Calculations on the Cu–H complex (Cu_Zn–H_i) in wurtzite zinc oxide (charge +1, spin 1/2, about Cs symmetry, nucleus: Zn with 4 O at 1.97 to 2.02 Å, 3.56 Å from the atom with the most spin) with DD-PBE0 on HSE06 geometries yield a ⁶⁷Zn quadrupolar coupling constant CQ of 6.63 MHz and a net unpaired spin inside the atomic Voronoi polyhedron of 0.005 electrons.
With PBEsol on HSE06 geometries, we obtain for the N–vacancy complex (NO–VZn) in monoclinic IGZO (P2/m) (Ga and Zn ordered in rows, charge -2, spin 1/2, on the O site with 2 Ga and 2 Zn at a mean 2.03 Å, about Cs symmetry, nucleus: Zn with 1 N at 1.95 Å and 4 O at 2.00 to 2.15 Å, 1.95 Å from the atom with the most spin) a ⁶⁷Zn quadrupolar coupling constant CQ of -16.9 MHz and a net unpaired spin inside the atomic Voronoi polyhedron of 0.009 electrons.